Task: estimate the r2SCAN+rVV10 with HSE06 band edges result for YOBr/In2Se3-tet bilayer (remark: this method failed a lab check: barrier for holes).
Answer: VBM of In2Se3-tet relative to YOBr 2.55 eV

Q: What does r2SCAN give for Ta3Be/ZrO2 (remark: a learned potential made the glass; this method failed a lab check: effective work function on HfO₂)?
A: The effective work function is 3.97 eV.

Task: estimate the r2SCAN+rVV10 with HSE06 band edges result for a Cu(110) contact to RbCaF3(110) (remark: this method failed a lab check: a barrier's change between two metals on one substrate).
Answer: Φ_Bn 2.92 eV and Φ_Bp 5.80 eV

Q: What does r2SCAN+rVV10 with HSE06 band edges give for PtS2/PtTeS bilayer (remark: this method failed a lab check: barrier for holes)?
A: The VBM of PtTeS relative to PtS2 is 0.469 eV.